{"formula": "an NbOI2-type monolayer of TaOCl2", "case": "relaxed from a polar start", "xc": "r2SCAN+rVV10", "remark": "it has no polar well", "metal-oxygen chain-axis lattice constant [Å]": 3.832, "lattice vector length along the halogen-bridged axis [Å]": 6.618, "dimerization of the metal atoms, long minus short metal–metal separation across the halogen bridges [Å]": 0.839}
{"formula": "an NbOI2-type monolayer of NbOCl2", "case": "at -1% biaxial strain, relaxed from a polar start", "xc": "r2SCAN", "remark": "not checked against measurements", "metal-oxygen chain-axis lattice constant [Å]": 3.842, "lattice vector length along the halogen-bridged axis [Å]": 6.645, "thickness d (outermost atomic plane to outermost atomic plane) [Å]": 3.92, "dimerization of the metal atoms, long minus short metal–metal separation across the halogen bridges [Å]": 0.810, "in-plane 2D polarization [pC/m]": 122, "effective charge per metal atom averaged over the polar displacement [e]": 10.1}